Simulation summary

plasma-free ALD of ruthenium on (101̄1)-oriented ruthenium (first pulse Ru(C₆H₆)(chd), second pulse H₂O), doses: 10 Pa for 2 s then 100 Pa for 10 s, with 5 s purges, chd: 1,3-cyclohexadiene by a mean-field microkinetic model on optB88-vdW//rev-vdW-DF2 (worse than guessing on published processes) (remark: this model missed its lab check; the model has no sink for the precursor's carbon, so any that stays limits growth; no growth of Ru, with solid RuO2 favoured; that may be false, as this functional puts deposition too far uphill) -> net growth per cycle (GPC) of Ru at 200 °C 0.00 atoms/nm²